Simulation summary

Task: estimate the r²SCAN result for a μ-Ta7Fe6(01-15) slab.
Answer: workfunction 4.06 eV

Q: What does r2SCAN+U give for alpha-boron trioxide?
A: The G is 50 GPa and the Young's modulus of elasticity is 113 GPa.
In the lab, B2O3 (amorphous) shows a shear modulus of 7 GPa and a Young's modulus of 17.4 GPa (293 K).

Task: estimate the Meep, on r2SCAN result for Tm4PdTl in F-43m.
Answer: WGP extinction ratio at 365 nm 20.9 dB and optical transmission through the wire-grid polarizer (WGP) at 365 nm 64 %

Q: What does r2SCAN+U give for CaV4O9 in P4/n (remark: without scattering by spins)?
A: The a-axis lattice thermal conductivity κ_lat at room temperature (r2SCAN+U, phonon BTE) is 10.36 W/(m·K), the lattice contribution to the thermal conductivity along b at room temperature (Peierls–Boltzmann equation, r2SCAN with a Hubbard U correction) is 10.36 W/(m·K), the c-axis lattice thermal conductivity at room temperature from the Boltzmann transport equation with r2SCAN+U is 4.39 W/(m·K), the largest principal value of the r2SCAN+U BTE lattice thermal conductivity tensor at room temperature is 10.36 W/(m·K) and the average lattice thermal conductivity of the isotopically pure crystal at room temperature (BTE, r2SCAN+U) is 8.43 W/(m·K).

Task: estimate the MPB, on r2SCAN result for layered perovskite strontium orthotitanate (gap: own).
Answer: shortest anomalous-dispersion wavelength λ_min of a waveguide 802 nm

Q: What does r²SCAN give for Sc2TeO6 in P212121?
A: The incompressibility is 168 GPa.

Task: estimate the Boltzmann equation in r2SCAN, with Hg's mass set to 24.3 result for Mg2HgTe3 in Imm2 (temperature: 300, mass of: Hg, mass: 24.3).
Answer: r2SCAN Boltzmann-transport lattice thermal conductivity κ_lat at room temperature, averaged over x, y and z, with the mass of one element artificially changed 4.96 W/(m·K), largest principal value of the r2SCAN BTE lattice thermal conductivity tensor at room temperature with the mass of one element artificially altered 5.14 W/(m·K), r2SCAN BTE phonon thermal conductivity κ_ph in the direction of poorest heat conduction at room temperature, with one element assigned a different mass 4.73 W/(m·K), lattice thermal conductivity anisotropy κ_max/κ_min at room temperature with one element's mass changed (BTE, r2SCAN) 1.09, direction-averaged κ_L at room temperature without isotope scattering (r2SCAN phonon BTE, modified atomic mass for one element) 5.04 W/(m·K) and average frequency-normalised phonon broadening at room temperature from Boltzmann transport in r2SCAN with a modified mass for one element 2.70 %

Task: estimate the r²SCAN result for a Fe3Ge2(20-21) slab in P-6m2.
Answer: surface energy σ 1.37 J m-2

Q: What does r²SCAN give for Ti2VO4 in Imma?
A: The crystal density is 4.55 g cm⁻³, the energy relative to the most stable decomposition products is 92 meV atom⁻¹, the cohesive energy (E_coh) is 6.47 eV atom⁻¹ and the DOS at E_F is 0.27 per eV per atom.

Task: estimate the r2SCAN+rVV10 result for Cu2CdGeTe3S in Cm.
Answer: frequency increase Δω of the highest Raman mode on a linear contraction of 1% 16.4 1/cm

Task: estimate the r2SCAN+U result for scheelite strontium tungstate in I41/a.
Answer: total magnetic moment per atom 0.00 Bohr magnetons per atom

Q: What does HSE06 give for rosiaite-type strontium metaantimonate?
A: The ΔE_f is -1.93 eV atom⁻¹.

Task: estimate the the Bethe-Salpeter equation for an X-ray absorption spectrum (on r2SCAN's bands) result for Cu2ZnGeTe2S2 in C2.
Answer: BSE absorption cross-section at the first S K-edge peak 0.19 Mb

Q: What does HSE06 give for Ta9O21(PO4) in I-4?
A: The theoretical E_g^dir is 4.45 eV and the theoretical band gap with SOC is 4.33 eV.

Task: estimate the r²SCAN result for Sc4Zn in I4/mmm.
Answer: G 37 GPa and Young's modulus of elasticity 93 GPa

Task: estimate the anisotropic Eliashberg theory in r2SCAN result for mu-phase Ta7Ni6.
Answer: superconducting transition temperature from anisotropic Eliashberg theory with the r2SCAN functional 1.1 K

Q: What does Boltzmann equation in r2SCAN give for Sc3AuO in Imma (temperature: 300)?
A: The mean relative phonon linewidth at room temperature (BTE, r2SCAN) is 1.46 % and the fractional contribution of intermode tunnelling to κ_ph at room temperature from the phonon Boltzmann equation in r2SCAN is 4.23 %.

Task: estimate the HSE06 result for Aurivillius-phase barium bismuth tantalate in I4/mmm.
Answer: ΔE_f -2.37 eV atom⁻¹

Q: What does r²SCAN give for a MgPd8(211) slab in I4/mmm?
A: The surface energy σ is 1.69 J m-2.

Task: estimate the Boltzmann equation in r2SCAN+rVV10 result for Bi2OSe2 in C2/m.
Answer: fractional contribution of intermode tunnelling to κ_ph at room temperature from the phonon Boltzmann equation in r2SCAN 6.00 %, ratio of κ_L in the most conductive direction to that in the least conductive at room temperature (Boltzmann transport, r²SCAN) 4.77, smallest principal value of the lattice thermal conductivity tensor at room temperature from the Boltzmann transport equation with r²SCAN 0.86 W/(m·K), mean relative phonon linewidth at room temperature (BTE, r2SCAN) 2.80 % and mean κ_lat at room temperature obtained by solving the phonon Boltzmann equation with r2SCAN force constants 2.09 W/(m·K)

Q: What does Boltzmann equation in r2SCAN+U give for MgCo2Mn2O8 in Imm2 (remark: without scattering by spins)?
A: The lattice thermal conductivity anisotropy κ_max/κ_min at room temperature (r2SCAN+U, BTE) is 1.16, the lowest directional κ_L at room temperature (r2SCAN+U, phonon BTE) is 41.69 W/(m·K) and the average κ_lat (r2SCAN+U, 300 K) is 44.13 W/(m·K).

Task: estimate the Boltzmann transport at a constant relaxation time (r2SCAN's bands fitted to HSE06's, with spin-orbit coupling) result for Bi6MoO12 in R-3 (temperature: 900, bands: hse06, doping: 19).
Answer: thermopower at n = 10¹⁹ cm⁻³ and T = 900 K within the constant scattering time approximation -541 uV/K, electron conductivity effective mass at 900 K and a carrier concentration of 10¹⁹ cm⁻³ 1.87 m0, electron Fermi-surface complexity factor (carrier density 10¹⁹ cm⁻³, T = 900 K) 1.3, maximum n-type power factor at 900 K (τ = 10 fs) 34.0 μW/(cm K²), doping-optimised n-type power factor along the most favourable axis at 900 K for a 10 fs scattering time 42.2 μW/(cm K²) and peak σS² along the most favorable axis relative to σS² along the least favorable axis at equal n-type doping (900 K) 2.2

Task: estimate the r2SCAN+rVV10 result for the (510) surface of SrPd2Sn4 in Cmcm.
Answer: surface energy σ 0.95 J m-2

Task: estimate the r2SCAN+rVV10 result for SiSeS in P21/c.
Answer: BTE-calculated LTC along the a axis at room temperature using r2SCAN 1.27 W/(m·K), phonon thermal conductivity along b at room temperature from r²SCAN Boltzmann transport calculations 2.97 W/(m·K), κ_ph ∥ c (300 K, BTE, r2SCAN) 6.03 W/(m·K), phonon mean free path at 50% cumulative lattice thermal conductivity at room temperature (BTE, r2SCAN) 22.0 nm, r2SCAN-BTE orientationally averaged lattice thermal conductivity at room temperature in the isotopically pure limit 3.38 W/(m·K) and four-phonon scattering fraction for heat-carrying modes at room temperature from the Boltzmann transport equation with r2SCAN 13.4 %